Calculated properties

r²SCAN predicts that a Ga atom (with a share of the trapped electrons; neighbours O at 1.91, 1.92 and 1.94 Å; nearest metal Ga at 2.67 Å; 1.65 Å from the defect) at an O vacancy (charge 0; the missing O was bonded to 2 Ga and 1 Zn; nearest metals Ga at 1.4 Å, Ga at 1.7 Å, Zn at 2.1 Å, Ga at 3.5 Å and Ga at 3.8 Å) in amorphous Ga-Zn oxide (Ga:Zn = 2:1) (remark: not checked against measurements; a learned potential made the glass; with the core hole its sign may differ) has a Ga 1s BE shift (initial state only) vs. mean Ga BE of the defect-free film of 0.26 eV and a ΔEB(Ga 1s, initial state) with respect to the same site in the defect-free cell of 0.10 eV.
DD-PBE0 on HSE06 geometries predicts that the (F_O–Sc_Hf) defect complex in m-hafnium dioxide (charge +1, spin 1/2, on the O site with 3 Hf at a mean 2.08 Å, about C1 symmetry, nucleus: F with 2 Hf at 2.15 to 2.27 Å and 1 Sc at 2.19 Å, part of the defect, 2.78 Å from the atom with the most spin) has a ¹⁹F isotropic hfc constant of 9.98 MHz, an anisotropic ¹⁹F hyperfine constant b (A∥ = a + 2b) of 14.2 MHz and a spin density integrated over the atom's Voronoi cell of 0.006 electrons.
HSE06 on r2SCAN geometries predicts that an O atom (neighbours Ga at 1.92 Å (which has 4 O), In at 2.23 Å (4 O), In at 2.23 Å (6 O); 3.18 Å from the defect) at an O vacancy with one H 3.8 Å away (charge 0; as H on metal; the missing O was bonded to 1 In and 2 Ga; the metals nearest to the vacant site are In at 1.5 Å, Ga at 1.8 Å, Zn at 2.3 Å, Ga at 2.8 Å and Zn at 3.7 Å) in amorphous oxide with a metal composition of In:Ga:Zn = 1:2:1 (remark: a learned potential made the glass; this form is never the stable one in HSE06) has a s-like net spin within the atom's PAW radius of 0.005 electrons and a p contribution to the atom's net spin in its projector augmented-wave (PAW) sphere of 0.086 electrons.
r2SCAN+rVV10 predicts that the etch step (*O)SiF3 + HF(g) + NH3(g) → *OH + NH3(g) + SiF4(g) (HF breaking the last Si-O back bond, with NH3 as the proton's relay; once the site has reacted with 1 HF) on amorphous SiO2 with 4.1 OH per nm² (at a site where one Si atom starts bonded to F at 1.56, F at 1.57, F at 1.57, O at 1.59 Å, 1.45 nm² cell) (remark: this method missed its lab check on barriers; a barrierless path may exist; a higher saddle may lie on the way; one patch of a glass that a learned potential made; one site of one small amorphous model; the product is barely a minimum; the saddle covers only a later part of the step; the saddle covers only part of the step; the surface is metastable, as it has a lower form) has a reverse reaction barrier with the products still adsorbed of 0.00 eV.
r2SCAN+rVV10 predicts that the etch step (*Br)(*OH)GaBr2 → the surface without it + GaBr3(g) (GaBr3 leaving; once the site has reacted with 3 HBr) on bare a-InGaZnO4 (at the Ga that starts bonded to O at 1.93, Br at 2.28, Br at 2.28 and Br at 2.39 Å, whose 1.93 Å bond breaks, 1.16 nm² cell) (remark: it's only for a move to another site; one patch of a glass that a learned potential made; the saddle may be that of another motion; charges from the smooth valence density) has a Bader charge of the reacting Zn atom at the transition state of 1.31 e, a Bader charge of the reacting O atom at the transition state of -1.27 e, a Bader charge of the reacting Ga atom at the transition state of 1.34 e and a Bader charge of the reacting Br atom at the transition state of -0.43 e.
RPBE//r2SCAN+rVV10 predicts that the reaction PH2C(CH3)3(g) → PHC(CH3)3* + H* (dissociative adsorption; PHC(CH3)3 goes to the Si rest atom and H to the Si adatom) at an adatom and the nearest rest atom (bare Si and bare Si) on unpassivated Si(111)-2×2 surface with silicon adatoms (1.54 nm² cell) (remark: not checked against measurements) has an overall reaction energy, from the separated reactants to the product of -1.09 eV.
HSE06 on r2SCAN+rVV10 geometries predicts that Zn+W co-substituted AlN in the zinc blende structure (cation site fractions: Zn 12.5%, W 4.17%) (stress-free, one quasi-random Al40Zn6W2N48 cell) (remark: not checked against measurements) has a total energy relative to the wurtzite structure of 32.7 meV per formula unit.
PBEsol on rescaled r2SCAN geometries gives a free-standing 1.58 nm diameter [110] nanowire of NbP [I41md] (58 atoms per repeat, as Nb29P29) (remark: partly reconstructed from the ideal cut; functionals differ widely on its moments) an electronic density of states at the Fermi energy, N(EF) of 0.572 states/(eV atom).
rev-vdW-DF2 predicts that Rh(cyclo[CCH2CH2CHCHCH2CH2CH])* on Rh(211) precovered by O (15.0 per nm²) (1.07 nm² cell) (remark: the surface itself rearranges; the search may have missed a lower arrangement of the layer) has a minimum Rh(ads)-Rh(surf) bond distance of 2.63 Å, a minimum adsorbate–surface C–Rh distance of 2.07 Å, a longest Rh–C bond in the adsorbed species of 2.13 Å and a max. C-C bond length (adsorbate) of 1.55 Å.
RPBE predicts that diffusion of the interstitial C in bulk C54 TiSi2 (remark: the same calculation in r2SCAN missed its lab check) has an E_mig of 0.84 eV.
HSE06 on r2SCAN+rVV10 geometries predicts that Si-doped γ-InSe (space group R3m), 3.12% Si on the In sublattice, 5.3×10²⁰ cm⁻³ (bulk layered crystal, periodic array of neutral dopants, site beside 3 Se and 1 In (in its layer's upper half, along z), at the undoped r2SCAN+rVV10 lattice, site symmetry 3m, no spin-orbit coupling) (remark: this method missed its lab check; another form is close in energy, and other methods may prefer it) has a Burstein–Moss shift of the undoped host at the same electron concentration in the rigid-band approximation of 0.915 eV, an optical effective mass of the undoped host in the rigid-band approximation at the same electron concentration of 0.330 mₑ and a bare plasma energy for the same number of electrons in the rigid bands of the undoped host of 1.49 eV.
RPBE predicts that diffusion of O in bulk bcc Mo (remark: the same calculation in r2SCAN missed its lab check; the path in the bulk is nearly flat, and its top is unsure) has a migration barrier of interstitial O of 0.10 eV.
HSE06 on r2SCAN geometries predicts that an O atom (bonded to 2 In and 1 Ga; 2.93 Å from the defect) at an O vacancy holding one H (charge +1; as H on metal; the missing O was bonded to 2 In and 1 Ga; nearest metals In at 1.8 Å, In at 2.2 Å, Ga at 2.8 Å, In at 3.2 Å and In at 3.6 Å) in amorphous In-Ga-Zn oxide (In:Ga:Zn = 10:1:1) (remark: such values missed their lab check; a learned potential made the glass) has a C_Q(¹⁷O) of 5.33 MHz.
r²SCAN gives Mg on Ga's site next to N on As's site in zinc-blende GaAs [F-43m] (charge -1, atom: N with 3 Ga at 2.02 Å and 1 Mg at 2.12 Å, part of the defect) a ground-state partial charge on nitrogen from Bader analysis of -1.52 e.
ωB97X-D3(BJ) gives the reactant complex of the gas-phase protolysis CoCl2 + HCOOH → Co(HCOO)Cl + HCl (quartet) a Co-Cl internuclear distance for the bond broken in going from reactants to products of 2.21 Å, a Co-Cl Mayer bond order (bond broken by the reaction) of 0.79, a H-O internuclear distance for the bond broken in going from reactants to products of 1.01 Å, a H-O Mayer bond order (bond broken by the reaction) of 0.85, a distance between the Co and O atoms that become bonded in the reaction of 2.03 Å and a MBO of the Co–O bond that forms in the reaction of 0.36.
r²SCAN predicts that an O atom (bonded to 3 In; 2.95 Å from the defect) at an O vacancy with one H 3.3 Å away (charge -1; as H on metal; the missing O was bonded to 3 In and 1 Zn; the metals nearest to the vacant site are In at 1.8 Å, In at 1.9 Å, In at 2.0 Å, In at 3.4 Å and In at 3.5 Å) in amorphous ternary oxide containing indium and zinc in a mole ratio of 2 to 1 (remark: not checked against measurements; a learned potential made the glass; metals trap two of the electrons, and in HSE06 such forms are almost never as stable as charge +1; without the cell's charged background, about 0.2 eV higher per unit of positive charge; with the core hole its sign may differ) has an O 1s BE shift (initial state only) vs. mean O BE of the defect-free film of -0.40 eV and a ΔEB(O 1s, initial state) with respect to the same site in the defect-free cell of 0.33 eV.
r2SCAN ΔSCF gives an In atom (with a share of the trapped electrons; neighbours O at 2.11, 2.21, 2.30 and 2.38 Å; nearest metal Zn at 2.86 Å; 1.42 Å from the defect) at an O vacancy with one H 4.1 Å away (charge -1; as H on metal; the missing O was bonded to 1 In and 3 Zn; the metals nearest to the vacant site are In at 1.4 Å, Zn at 1.8 Å, Zn at 2.1 Å, Zn at 2.7 Å and Zn at 3.3 Å) in amorphous ternary oxide containing indium and zinc in a mole ratio of 1 to 3 (remark: not checked against measurements; a learned potential made the glass; it may ionize in a larger cell; metals trap two of the electrons, and in HSE06 such forms are almost never as stable as charge +1; without the cell's charged background, about 0.2 eV higher per unit of positive charge) a ΔBE(In 3d) relative to the In mean in the defect-free film of -0.54 eV.
transition-state theory on r2SCAN+rVV10 predicts that a lone Co adatom on two epitaxial Pd monolayers strained to the in-plane lattice of the underlying Ru(0001) (remark: not checked against measurements; the added element's arrangement is assumed; only a scale, as the barrier is under 3 kT) has a k_hop per path along the easiest direction (T = 250 °C) of 1e+11 s⁻¹ and a k_hop per path along the easiest direction (T = 400 °C) of 1.9e+11 s⁻¹.
ωB97M-V/SMD//B3LYP-D4 gives the aqueous cleavage of the Hf-O bond of Hf(OH)3-OAl(OH)2(H2O) (a cluster model of doped or mixed HfO2) by F⁻ (3 further explicit waters, etchant at 1 mol/L, a path on which the metal first binds the new group) (remark: this method missed its lab check; the change with temperature is unreliable; the metal has fewer neighbors than in many solids, so may react far more easily than its film; the metal may hold too few waters; ωB97M-V's barriers on metals are below measured ones; forms with a further bridge, which can be much lower, were left out) a largest free energy barrier at 80 °C measured from the reactants or any preceding minimum of 51.5 kJ/mol and a log10 of the Eyring rate constant per bond (s⁻¹) at 80 °C and 1 M etchant of 5.3.
harmonic transition-state theory on r2SCAN+rVV10//rev-vdW-DF2 gives Al(CH3)F* → Al(CH3)* + F* on Al/Rh-terminated RhAl(110) with 6.9 Al(CH3) per nm² already adsorbed (1.01 nm² cell) (remark: the same calculation in rev-vdW-DF2 missed its lab check on clean surfaces' barriers; the layer rearranges into a higher form than its reference, and a lower one may exist; an adsorbed state may be short-lived; the saddle has no imaginary mode on a rigid slab; the surface itself rearranges) a log10 k_fwd (s⁻¹) at 200 °C of -5.7, a log10 k_fwd (s⁻¹) at 300 °C of -2.4 and a log10 k_fwd (s⁻¹) at 400 °C of 0.0.
HSE06 on r2SCAN geometries gives a Ga atom (bonded to 5 O at 1.85 to 2.01 Å) in amorphous oxide with a metal composition of In:Ga:Zn = 3:1:1 (defect-free, quenched sample 8) (remark: such values missed their lab check; a learned potential made the glass; the sign means little, as η is near 1) a C_Q(⁷¹Ga) of 23.1 MHz.
r2SCAN + harmonic transition-state theory predicts that Br interstitial migration in copper [Fm-3m] (on the way Br takes a site of Cu and pushes that atom out, under 1 bar of Br2, as if the solution stayed dilute and no compound formed) (remark: not checked against measurements; the small cell strains the interstitial, raising its energy; the small cell strains the saddle, raising its energy; one saddle of the network is mostly a move of host atoms, with an assumed prefactor; one hop wasn't confirmed by a DFT saddle, so a barrier may be higher) has a log10 permeability in atoms/(m·s) at 100 °C of -61.1, a log10 permeability in atoms/(m·s) at 400 °C of -25.8 and a log10 permeability in atoms/(m·s) at 800 °C of -9.3.
RPBE on rescaled r2SCAN geometries predicts that a free-standing 0.79 nm diameter [100] nanowire of RhSi [Pnma] (20 atoms per repeat, as Rh10Si10, 300 K, current along the wire) (remark: not checked against measurements; partly reconstructed from the ideal cut; gapped, so only thermal carriers conduct and the value is very unsure) has a Sharvin conductance of 0.185 G₀, a G_ballistic/A of 0.0284 ×10¹⁵ S/m², a bulk-normalized ballistic conductance per area of 0.246 and a (σ/τ)/(σ/τ)_bulk at equal constant τ of 0.169.
HSE06 ΔSCF on r2SCAN geometries gives amorphous In-Ga-Zn oxide (In:Ga:Zn = 2:3:1) (defect-free, quenched sample 8) (remark: such values missed their lab check; a learned potential made the glass) an avg. O 1s − In 3d BE separation shift (sample minus In2O3 crystal) of 0.19 eV, an average O 1s − Ga 2p core-level binding energy difference minus that of crystalline β-Ga2O3 of -0.14 eV and an avg. O 1s − Zn 2p BE separation shift (sample minus ZnO crystal) of -0.11 eV.
r²SCAN predicts that a Ga atom (bonded to 5 O at 1.86 to 2.12 Å) in amorphous ternary oxide containing indium and gallium in a mole ratio of 1 to 2 (defect-free, quenched sample 4) (remark: such values missed their lab check; a learned potential made the glass) has a C_Q(⁷¹Ga) of -24.1 MHz and a η (EFG) of 0.35.
ωB97M-V/SMD//B3LYP-D4 gives the second transition state in the aqueous cleavage of the Si-H bond of Si(OSiH3)2(SiH3)-H (a cluster model of silicon's native oxide) by OH⁻ with N(CH3)4⁺ (3 further explicit waters, etchant at 1 mol/L, its parts already together, associative path; at this point: Si-H breaks) a Wiberg bond order between the central Si and the leaving H of 0.15, a partial charge on the central Si from IAO population analysis of 1.45 e and an IAO charge on the leaving H of -0.43 e.
B3LYP-D4/C-PCM gives rupture of the Mo–O linkage of MoO2(OH)-OMoO2OH (a molecular model of MoO3) in water on attack by HO2⁻ (whose O–O linkage stays intact) (3 further explicit waters, etchant at 1 mol/L, a path on which the metal first binds the new group) (remark: this method missed its lab check; the metal has fewer neighbors than in many solids, so may react far more easily than its film; the metal may hold too few waters; ωB97M-V's barriers on metals are below measured ones; forms with a further bridge, which can be much lower, were left out) a free energy rise between the two structures that determine the ωB97M-V barrier (25 °C) of 65.4 kJ/mol.
ωB97M-V/C-PCM//B3LYP-D4 gives H3PO4-mediated Si–N bond breaking with H3O⁺ participation in the SiH(OH)2-NHSiH3 cluster model of SiN_x in aqueous media (3 further explicit waters, etchant at 1 mol/L, its parts already together, associative path) (remark: this method missed its lab check; ωB97M-V's Si-N barriers are far below those from measured etch rates) a largest free energy barrier at 25 °C measured from the reactants or any preceding minimum of 21.9 kJ/mol and a per-bond log10 TST rate (rate in s⁻¹) for 1 M preassociated etchant at T = 25 °C of 9.0.
optB86b-vdW gives a bilayer of α-In2Se3-type In2S3 (fourfold side down) on α-In2Se3-type In2S3 (fourfold side up) in AcBbA BcCaB stacking (under a vertical pressure of 1 GPa, sites lettered from the bottom, anions in capitals) (remark: not checked against measurements; a layer's own planes slip at some shifts, so it may keep its form only by symmetry) a calculated band gap of 0.94 eV.
r2SCAN ΔSCF on r2SCAN+rVV10 geometries gives a surface Ti atom (bonded to 5 O, and to O of the adsorbate; 0.7 Å below the adsorbate-free surface's top heavy atom) beside intact adsorbed H2O on pristine anatase TiO2(101) (coverage 0.86 per nm²) (remark: its calibration, in a metal, may not carry over; less sure for a transition metal in a compound) a Ti 2p3/2 binding energy (referenced to the vacuum level of the adsorbate-free surface, calibrated to one measured line) of 463.47 eV.
optB86b-vdW on r2SCAN geometries predicts that zinc impurity atoms dissolved in iridium monosilicide [Pnma] (rich limits set by the pure elements or spontaneous vacancies, ignoring other compounds) (remark: the same calculation in r2SCAN missed its lab check) has an equilibrium activation energy Q for diffusion via Si vacancies in the Ir-rich limit, measured from its lowest-energy site of 2.94 eV and an equilibrium Ea for Si-vacancy-assisted diffusion from the ground-state site, Si-rich of 6.29 eV.
r²SCAN gives the O interstitial near the interface between HfO2/SiO2 and Si0.75Ge0.25(001) strained to Si (6.6 Å into the Si0.75Ge0.25 from interface 4, the lower (001) face of Si0.75Ge0.25 against SiO2, bonded to 2 Si at charge 0) (remark: one site in one model; shallow levels aren't counted) a sole stable charge state within the Si0.75Ge0.25 band gap of 0.00 e.